Computed values

## ReSSe (space group P-6m2, hexagonal)
PBE+D3(BJ) results
DOS within ~0.4 eV of EF: 0.707 states/eV per atom

## rutile vanadium dioxide
GGA-PBE results
DOS within ~0.4 eV of EF: 0.545 states/eV per atom
spin polarization near EF: 85.41 %
largest on-site spin moment: 1.051 μ_B

## HfZr4VN6 (space group Pm)
AM05 results
DOS within ~0.4 eV of EF: 0.397 states/eV per atom
spin polarization near EF: 7.99 %
largest on-site spin moment: 0.709 μ_B

## AgCuAu2Sn2 (space group Cmcm, orthorhombic)
GGA-PBE results
DOS within ~0.4 eV of EF: 0.339 states/eV per atom

## Lu2CoZn4Pb4 (space group Pmm2, orthorhombic)
GGA-PBE results
DOS within ~0.4 eV of EF: 0.499 states/eV per atom

## TiV2NbSe8 (space group Cmm2, orthorhombic)
LAK results
DOS within ~0.4 eV of EF: 0.466 states/eV per atom
spin polarization near EF: 72.34 %
largest on-site spin moment: 1.629 μ_B

## Sc3P2 (space group P4/m, tetragonal), -1.5% (001) biaxial strain
r²SCAN results
DOS within ~0.4 eV of EF: 0.753 states/eV per atom

## HfW3S4O4 (space group Cmmm, orthorhombic), ε_biax = +1.5% in the (001) plane, all other strains zero
optB88-vdW results
DOS within ~0.4 eV of EF: 0.406 states/eV per atom

## Bi2Se (space group P-3m1, trigonal), ε_biax = +2.4% in the (10-10) plane, all other strains zero
PW91 results
remark: doubtful
DOS within ~0.4 eV of EF: 0.449 states/eV per atom

## AlB2As3 (space group P-6m2, hexagonal), pressure: 4 GPa
optB88-vdW results
DOS within ~0.4 eV of EF: 0.262 states/eV per atom

## HfZrNb2O8 (space group Pmm2)
GGA-PBEsol results
remark: doubtful: the average over energy may be far from the value at the Fermi level itself, and can even change the other way
DOS within ~0.4 eV of EF: 0.482 states/eV per atom

## Pt4Au3Ag2Sn3 (space group P-3m1, trigonal), pressure: 9 GPa
GGA-PBEsol results
DOS within ~0.4 eV of EF: 0.384 states/eV per atom